Computed values

crystal, symmetry, system, functional, result
ThCr2Si2-type BaZn2As2 (1 0 1) surface, -, 3.9 Å film, DFT-PBEsol, mean distance to the nearest neighbour 2.579 Å; distance between the film's outermost nuclei 2.457 Å; shortest distance between two atoms 2.427 Å
ZrNiSi2 (1 0 0) surface, "Pmn21, orthorhombic", 9.7 Å film, DFT-PBE, mean distance to the nearest neighbour 2.441 Å; distance between the film's outermost nuclei 8.031 Å; shortest distance between two atoms 2.300 Å
ScAgP2S6, "P-31c, trigonal", "atomically thin sheet, 1 layer", PBE+D3(BJ), mean distance to the nearest neighbour 2.164 Å; height between the outermost atoms 3.368 Å; lattice constant a 6.125 Å
CsCNO (1 0 0) surface, "Pnma, orthorhombic", 3.9 Å film, DFT-PBEsol, mean distance to the nearest neighbour 1.642 Å; distance between the film's outermost nuclei 2.669 Å; shortest distance between two atoms 1.198 Å